Task: estimate the HSE result for the complex formed by the O self-interstitial and a S-for-O substitution in quartz (SiO2) (space group #154) (in its lowest form at each charge) (remark: not checked against measurements).
Answer: relaxation volume (charge -2, Fermi level at the valence band top) 60.2 Å³, relaxation volume (charge -2, Fermi level at the conduction band bottom) 26.5 Å³, slope of the formation energy with tensile biaxial strain in the (001) plane (charge -2, Fermi level at the valence band top) -237 meV/%, slope of the formation energy with tensile strain under uniaxial stress along [100] (charge -2, Fermi level at the valence band top, minimum over orientations) -145 meV/% and slope of the formation energy with tensile strain under uniaxial stress along [100] (charge -2, Fermi level at the valence band top, maximum over orientations) -63 meV/%

Q: What does RPBE on r2SCAN+rVV10 geometries give for a shorted capacitor of polar (Pca21) ZrO2 (001) between Mo(110) electrodes (8 cation planes thick, bcc Mo strained to fit the film, abrupt single-domain model, polarization counted from cubic fluorite, with 1/2 N added for each outermost cation at its top interface) (remark: not checked against measurements; such voltages were far off in lab checks, mostly with the wrong sign)?
A: The built-in voltage (top electron barrier minus bottom, at zero displacement field) is -0.22 V.

Q: What does one-shot HSE06 on r2SCAN+rVV10 orbitals and geometries give for a freestanding (011)-oriented ZrO2 thin film 8 cation layers thick, cut from the ferroelectric orthorhombic Pca2_1 phase (polar axis c, with 4 H2O taken up on each face per 38 Å² cell) (remark: not checked against measurements; the bare film is only metastable; some molecules are loosely bound and turn easily; sensitive to the arrangement of H)?
A: The change in ionisation energy from the bare film (from the bulk band edge, mean of both faces) is 0.09 eV.

Task: estimate the DD-PBE0 on HSE06 geometries result for Mg on Al's site next to Zn on Al's site in alpha-Al2O3 (space group R-3c) (charge -1, spin 1/2, about C1 symmetry, nucleus: O with 3 Al at 1.82 to 1.96 Å and 1 Mg at 2.09 Å, 2.73 Å from the atom with the most spin) (remark: HSE06, which gave the structure, may spread the hole too far).
Answer: isotropic ¹⁷O hyperfine coupling a -7.94 MHz, axial ¹⁷O hyperfine coupling b (A∥ = a + 2b) -9.08 MHz and net spin on the atom (in its Voronoi cell) 0.050 electrons

Task: estimate the r²SCAN result for an O atom (bonded to 2 In and 1 Ga; 2.53 Å from the defect) at an O vacancy (charge 0; the missing O was bonded to 4 In; nearest metals In at 1.8 Å, In at 2.1 Å, In at 2.3 Å, In at 2.7 Å and Ga at 3.7 Å) in In-Ga-O in the amorphous phase (In:Ga at. ratio 2:1) (remark: such values missed their lab check; a learned potential made the glass).
Answer: quadrupole coupling C_Q of ¹⁷O 4.91 MHz and field-gradient asymmetry η 0.58

Q: What does r2SCAN+rVV10 on rescaled rev-vdW-DF2 geometries give for subsurface nitrogen occupying an interstitial position in Si-terminated PtSi(011) (axes b < a < c, 1.3 N atoms/nm², most stable site 2.37 to 4.73 Å deep) (remark: the same calculation in rev-vdW-DF2 missed its lab check on pure metals; reference state: metastable, as a structure with a displaced host atom lies lower)?
A: The energy relative to N on the surface is 0.18 eV.

Task: estimate the rev-vdW-DF2 result for the reaction Rh(CH2CHCHCH2)(Cp)* → Rh(CH2CHCCH2)(Cp)* + H* on Rh(211) precovered with 1.7 (Cp) per nm² (1.78 nm² cell) (remark: this method missed its lab check on clean surfaces' barriers; the layer rearranges into a higher form than its reference, and a lower one may exist; the search may have missed a lower arrangement of the layer).
Answer: activation barrier from the adsorbed reactant 0.62 eV and energy of the transition state relative to the gas-phase reactant -2.12 eV

Task: estimate the r²SCAN result for O_i in the interfacial region of GeO2 on Ge(001) (5.2 Å into the amorphous GeO2 from interface 1, bonded to 1 Ge + 1 O at charge 0, bonded to 2 Ge at charge -2, Fermi level at the VBM of Ge, against O2 molecules) (remark: one site in one model; not checked against measurements).
Answer: formation energy (charge 0) 0.87 eV

Q: What does harmonic transition-state theory on r2SCAN+rVV10//rev-vdW-DF2 give for the surface reaction Si3H8(ad) → SiH3SiH2SiH2(ad) + H(ad) on the Si termination of C54-TiSi2(111) in the presence of 15.4 preadsorbed F atoms per nm² (1.36 nm² cell) (remark: the same calculation in rev-vdW-DF2 missed its lab check on clean surfaces' barriers; the surface itself rearranges; the layer rearranges into a lower form than its reference; an adsorbed state may be short-lived; it may split as it lands; the layer has a lower arrangement that the search missed; counts from the reactant's rearranged layer; may include a further rebuilding of the surface)?
A: The log10 of the forward rate constant in s⁻¹ (200 °C) is -3.7, the log10 of the forward rate constant in s⁻¹ (300 °C) is -1.0 and the log10 of the forward rate constant in s⁻¹ (400 °C) is 0.8.

Task: estimate the r²SCAN result for Pt_i migration in zincite (ZnO) (path: the lowest for long-range travel within one plane, charge +1) (remark: a rival form or path lies close; not checked against measurements).
Answer: migration volume (positive if pressure raises the barrier) -0.8 Å³

Task: estimate the r2SCAN-D4/SMD//B3LYP-D4 result for the reaction SiH2(NH2)(SiH3) + H2O2 → SiH2(NH2)(OSiH3) + H2O in aqueous solution (undissociated molecules at 1 mol/L in pure water, no explicit solvent) (remark: checked against only a few measurements).
Answer: Gibbs energy of reaction at 25 °C -521.4 kJ/mol

Task: estimate the B3LYP-D4/C-PCM result for the second intermediate in the aqueous cleavage of the Sn-N bond of SnF3-NHSn(OH)3 (a cluster model of the oxidised surface of a nitride of Sn) by H2O2 (keeping its O-O bond) (3 further explicit waters, etchant at 1 mol/L, a path on which the metal first binds the new group; at this point: with the bond whole and a new group other than water on the metal).
Answer: Sn-N distance (bond to the leaving group) 2.168 Å

Q: What does HSE06 on r2SCAN geometries give for Fe on Ga's site at the As core of the perfect 60° dislocation in GaAs (space group F-43m) (Burgers vector 1/2⟨110⟩, line along ⟨110⟩, glide plane (111), core structure: glide set, with a 5/7 ring and a single period, one defect per 16.0 Å of line) (remark: the same calculation in r2SCAN missed its lab check in Si)?
A: The binding energy to the dislocation (positive if they attract, charge 0) is 0.37 eV.

Q: What does HSE06 on r2SCAN geometries give for an O atom (bonded to 4 Ga; 3.45 Å from the defect) at interstitial H (charge +1; as a hydroxyl; nearest metals Ga at 2.5 Å, In at 2.6 Å, Ga at 2.6 Å, In at 2.7 Å and In at 2.9 Å) in In-Ga-O in the amorphous phase (In:Ga at. ratio 1:2) (remark: such values missed their lab check; a learned potential made the glass)?
A: The quadrupole coupling C_Q of ¹⁷O is -3.34 MHz.

Task: estimate the GGA-PBEsol result for the band of the antisymmetric C-H stretch of CH3 bonded to Si (3 modes per cell) at the reacting site after the step SiMe3* → SiMe2* + Me* (earlier: SiMe3(NMe2) dissociates at its bond to NMe2) on bare Ru(0001) surface (1.0 nm² cell) (remark: the product may have lower forms).
Answer: mean length of the stretching bonds 1.103 Å

Q: What does r2SCAN+rVV10 give for the etch step (*N)3SiF + HF(g) → (*N)2SiF2 + *NH (HF breaking the Si-N back bond) on (10-10)-oriented β-Si3N4 covered by NH2 and NH species at respective areal densities of 4.5 and 4.5 per nm² (1.32 nm² cell)?
A: The Si-F distance at the transition state (a bond that the reaction forms) is 2.28 Å, the N-H distance at the transition state (a bond that the reaction forms) is 1.14 Å, the F-H distance at the transition state (a bond that the reaction breaks) is 1.30 Å, the Si-N distance at the transition state (a bond that the reaction breaks) is 1.91 Å and the lower bound on the transition state's imaginary frequency is 360 cm-1.

Task: estimate the r²SCAN result for Mo-for-Al substitution at the NiAl(110)‖w-AlN(000-1) (N-terminated) coincidence interface (substituting for Al 2.8 Å from the interface plane, one solute atom per 0.93 nm², matched at 8:11 surface cells, rotated by 12.4°, AlN strained by 3.7% and -2.7%) (remark: not checked against measurements; an idealized interface, with no sites tried inside the AlN).
Answer: segregation energy from a substitutional site in bulk NiAl (negative if bound) -0.39 eV

Task: estimate the r2SCAN+rVV10 result for (001)-oriented polar orthorhombic Hf0.5Zr0.5O2 (space group Pca2_1) between short-circuited (110)-oriented molybdenum electrodes (8 cation planes thick, ordered alloy, bcc Mo strained to fit the film, abrupt single-domain model, polarization counted from cubic fluorite, with Sr in place of all the outermost cations and 1 O removed for each outermost cation at its top interface, polarized toward the top interface, at the interface that the polarization points away from) (remark: not checked against measurements; the film became distorted at an interface).
Answer: areal density of contacts from the film's O to the electrode's Mo 18.9 per nm², shortest length of contacts from the film's O to the electrode's Mo 2.06 Å, mean length of contacts from the film's O to the electrode's Mo 2.18 Å, areal density of contacts from the film's Hf to the electrode's Mo 12.6 per nm², shortest length of contacts from the film's Hf to the electrode's Mo 2.96 Å and mean length of contacts from the film's Hf to the electrode's Mo 3.44 Å

Task: estimate the LAK on r2SCAN geometries result for a Zn atom (bonded to 4 O at 1.93 to 1.99 Å) (the higher in coupling of 2 such) in Ga-Zn-O in the amorphous phase (Ga:Zn at. ratio 1:2) (defect-free, quenched sample 6) (remark: such values missed their lab check; a learned potential made the glass).
Answer: quadrupole coupling C_Q of ⁶⁷Zn 11.4 MHz

Q: What does LAK on r2SCAN geometries give for a Zn atom (bonded to 4 O at 1.90 to 2.00 Å) in amorphous InGaZnO_x (In/Ga/Zn molar ratio 5/1/6) (defect-free, quenched sample 6) (remark: such values missed their lab check; a learned potential made the glass)?
A: The quadrupole coupling C_Q of ⁶⁷Zn is -13.1 MHz.

Task: estimate the RPBE result for a S monomer on W(211) (remark: the same calculation in r2SCAN+rVV10 missed its lab check on barriers).
Answer: hopping diffusion barrier in the easiest direction 0.427 eV and hopping diffusion barrier in the second easiest direction 0.519 eV

Q: What does optB88-vdW//rev-vdW-DF2 give for the elementary step Zn(C2H5)Cl* + * → ZnCl* + C2H5* on Ir(111) (remark: the same calculation in rev-vdW-DF2 missed its lab check)?
A: The energy of the transition state relative to the gas-phase reactant is -1.26 eV.

Q: What does r²SCAN give for a Zn atom (neighbours O at 1.93, 1.99, 2.01 and 2.05 Å; nearest metal Zn at 3.16 Å; 2.34 Å from the defect) at interstitial H (charge +1; as a hydroxyl; nearest metals Zn at 2.3 Å, Ga at 2.6 Å, Ga at 2.6 Å, Zn at 2.6 Å and Zn at 2.7 Å) in Ga-Zn-O in the amorphous phase (Ga:Zn at. ratio 1:1) (remark: such values missed their lab check; a learned potential made the glass; the sign means little, as η is near 1)?
A: The quadrupole coupling C_Q of ⁶⁷Zn is 12.3 MHz and the field-gradient asymmetry η is 0.86.

Task: estimate the rev-vdW-DF2//r2SCAN+rVV10 result for the removal of one surface atom as Mo(g) on molybdenum (211) surface, bare before adsorption, with 16.5 × 10¹⁴ S atoms/cm² adsorbed (0.97 nm² cell) (remark: not checked against measurements; a rebuilt layer, which a real surface needn't reach; an upper bound; r2SCAN+rVV10's magnetism here may be an artefact).
Answer: removal energy (at the easiest site found, with any ligands taken from the surface) 6.47 eV